Calculated properties

crystal & space group & system & method & remark & surface energy [J/m²] \\
\hline
orthorhombic ruthenium silicide (Ru2Si) & Pnma & (001) surface, slab thickness = 14.8 Å & PBEsol & - & 2.7 \\
YInTeSe & R3m & (11-20) surface, 8.4 Å film & LDA & doubtful: it includes the strain energy of another functional's geometry & 0.7 \\
orthorhombic indium aluminum phosphide (InAl2P3) & Imm2 & (010) surface, slab thickness = 17.8 Å & r2SCAN & doubtful: it includes the strain energy of another functional's geometry & 1.0 \\
orthorhombic In2AlAs2Sb(010) surface & Imm2 & slab thickness = 8.7 Å & PBE & doubtful: it includes the strain energy of another functional's geometry & 0.5 \\